O interstitial at the asymmetric 22° (10 -9 -1 7)/(5 -11 6 7) grain boundary in hcp Ru, MLIP stability rank 55/136 (rank 1 most stable), solute coverage 0.84 atoms/nm²
functional: r²SCAN
shortest oxygen-ruthenium distance: 1.98 Å
Bader partial charge on the O solute: -0.98 e
oxygen solute atomic volume from Voronoi tessellation: 11.6 Å³

rhombohedral NbLiO3 [R3c], Na incorporated on the Nb sublattice (Na(Nb)), under the most favourable growth conditions for the dopant, Δμ_Na = -2.69 eV and Δμ_Nb = -7.72 eV relative to the elemental phases
functional: r²SCAN with HSE06 band edges
remark: not checked against measurements
E_form at the VBM (q = +3): 1.53 eV
E_form at the VBM (q = +1): 4.43 eV
E_form at the VBM (q = 0): 6.14 eV
E_form at the VBM (q = -1): 8.33 eV
E_form at the VBM (q = -2): 10.77 eV
E_form at the VBM (q = -4): 13.67 eV

amorphous In-Zn oxide (In:Zn = 1:1), Zn atom (bonded to 4 O at 1.95 to 2.04 Å), defect-free, quenched sample 3
functional: HSE06 on r²SCAN geometries
remark: such values missed their lab check; a learned potential made the glass
⁶⁷Zn NQCC (C_Q): 17.4 MHz

pyrrolidine adsorbed on bare Cu(111), not dissociated, surface concentration 1.14E14 cm-2
functional: r²SCAN+rVV10
slab deformation energy: 0.10 eV
ΔE_def of the adsorbate: 0.03 eV
interaction energy between the distorted adsorbate and distorted surface: -1.37 eV
nonlocal correlation contribution to the adsorption energy (dispersion): -0.44 eV

ZrHCl⁻ formation by electron attachment to gas-phase ZrHCl2 with loss of a neutral chlorine atom
functional: PBE0-D3(BJ)//ωB97X-D3(BJ)
remark: not checked against measurements
reaction threshold energy from thermochemistry at 0 K: 4.34 eV

bulk InP (F-43m) in which 1.56% of the indium sites are occupied by cadmium (impurity density 3.1×10²⁰ cm⁻³), periodically repeated neutral impurity, at the pure host's r2SCAN+rVV10 lattice constants, SOC not included
functional: TASK on r²SCAN geometries
remark: not checked against measurements
rigid-band Fermi energy measured downward from the valence band edge of the dopant-free host at matched hole density: 0.116 eV
electronic density of states at EF from the undoped band structure, held rigid with the same number of valence band holes: 4e+21 per eV per cm³

gaseous TiF3(NH3)⁺, singlet, cation of: amminetrifluorotitanium
functional: ωB97X-D3(BJ)
r(Ti-F) (center to ligand): 1.712 Å
Ti–N separation: 2.111 Å
∠F–Ti–F: 115 deg
minimum bond angle θ(F–Ti–N): 103 deg
largest F–Ti–N bond angle: 104 deg

the gas-phase reaction GeCl2(py) → GeCl2 + pyridine, py: pyridine
functional: PBE0-D3(BJ)
remark: not checked against measurements
BDE at 298 K: 97.8 kJ/mol
entropy of reaction, ΔS_rxn (T = 298 K, P = 1 bar): 160 J/(mol K)

reaction Ta(N(CH3)2)2N* → Ta(N(CH3)2)N* + N(CH3)2* on N-terminated ε-TaN(10-11)
functional: harmonic transition-state theory on optB88-vdW//rev-vdW-DF2
remark: the same calculation in rev-vdW-DF2 missed its lab check on barriers
log10 of the rate constant of the forward reaction in s⁻¹ at 200 °C: 2.8
log10 of the rate constant of the forward reaction in s⁻¹ at 300 °C: 4.6
log10 of the rate constant of the forward reaction in s⁻¹ at 400 °C: 5.9
log10 of the reverse reaction rate per site in s⁻¹ at unit coverages and 300 °C: 7.4

CH adlayer on Al-terminated Al3Ti(110), surface cell area 1.4 nm²
functional: rev-vdW-DF2
remark: the surface itself rearranges
φ (coverage 8.6 nm⁻²): 3.79 eV

AlMe3 adsorbed on bare tetragonal SrTiO3(001), SrO-ended, not dissociated, surface concentration 0.83E14 cm-2
functional: r²SCAN+rVV10
remark: the real surface's reconstruction is left out
Bader charge on the adsorbate (net, positive for electron loss): -0.03 e
vacuum level shift ΔE_vac due to adsorption: 0.93 eV

tetragonal Pd2CaP2 [I4/mmm]
functional: RPBE
remark: not checked against measurements
square of the intraband plasma energy along the a axis: 18.0 eV²
cc component of the squared intraband plasma frequency, (ħω_p,cc)²: 34.7 eV²